α-Al₂O₃ (No. 167), (C_O + V_O) complex, charge 0, atom: Al with 4 O at 1.80 to 2.15 Å and 1 C at 1.87 Å, 1.9 Å from the defect by PBEsol ΔSCF on r2SCAN geometries (remark: such values missed their lab check, which had only other elements) => Al 2p core-level shift (CLS) referenced to the ideal bulk crystal -1.25 eV